Q: What does r²SCAN give for Cs2NpO5Rb in Cmcm?
A: The net moment is 0.00 μB/atom.

Task: estimate the r²SCAN result for KO6Pt3 in Cmmm (remark: the magnetic order is undecided).
Answer: net moment 0.06 μB/atom

Q: What does r²SCAN give for O3RbTa in R3m?
A: The net moment is 0.00 μB/atom.

Q: What does PBE give for Fe2MoO6 in P42/mmc?
A: The net moment is 0.00 μB/atom.

Q: What does r²SCAN give for YAcPdSe2S in Cmcm?
A: The net moment is 0.00 μB/atom.

Q: What does r2SCAN+rVV10 give for Ge2I5Sb2Te in P3m1?
A: The net moment is 0.00 μB/atom.

Task: estimate the r²SCAN result for NaInSn2 in C2221.
Answer: net moment 0.00 μB/atom

Task: estimate the r²SCAN result for AuCuEu2Pd4 in P4/mmm.
Answer: net moment 0.00 μB/atom